* Ti4Si2CN (space group P-3m1): DFT (PBEsol) density of states within about 0.2 eV of the Fermi level 0.391 states/eV per atom, shear modulus (Hill average) 126.2 GPa, Young's modulus (Hill average) 308.9 GPa, elastic constant C11 316.4 GPa, elastic constant C12 100.3 GPa, elastic constant C13 123.7 GPa
* trigonal ordered In0.5Al0.5P0.25As0.75 (space group P3m1), +2.4% biaxial strain in the (10-10) plane, other dimensions held: DFT (PBEsol) (remark: without LO-TO splitting) top optical phonon 393 cm⁻¹